{"formula": "α-aluminum oxide", "sg": "R-3c, No. 167", "case": "Zn–vacancy complex (ZnAl–VAl), charge -2, spin 1, about C1 symmetry, nucleus: O with 3 Al at 1.82 to 2.01 Å and 1 Zn at 2.15 Å, 4.92 Å from the atom with the most spin", "xc": "hybrid DFT (HSE06)", "net p spin on the atom (in its PAW sphere) [electrons]": 0.103}
{"formula": "monoclinic hafnia", "case": "C–Nb complex (CO–NbHf), charge +2, spin 1/2, on the O site with 3 Hf at a mean 2.08 Å, about C1 symmetry, nucleus: O with 1 Nb at 1.99 Å and 2 Hf at 2.12 to 2.20 Å, 2.59 Å from the atom with the most spin", "xc": "hybrid DFT (HSE06)", "net p spin on the atom (in its PAW sphere) [electrons]": 0.048}
{"formula": "monoclinic ZrO2", "sg": "P21/c", "case": "Ge on Zr's site next to N on O's site, charge 0, spin 1/2, on the O site with 3 Zr at a mean 2.09 Å, about C1 symmetry, nucleus: O with 1 Ge at 1.86 Å and 2 Zr at 2.07 to 2.18 Å, 2.73 Å from the atom with the most spin", "xc": "hybrid DFT (HSE06)", "remark": "this charge is never the stable one", "net p spin on the atom (in its PAW sphere) [electrons]": 0.013}
{"formula": "hexagonal boron nitride", "case": "N–vacancy complex (NB–VB), at the measured lattice, charge -2, spin 1/2, about C1 symmetry, nucleus: N with 1 N at 1.29 Å and 1 B at 1.43 Å, 1.29 Å from the atom with the most spin", "xc": "hybrid DFT (HSE06)", "net p spin on the atom (in its PAW sphere) [electrons]": 0.171}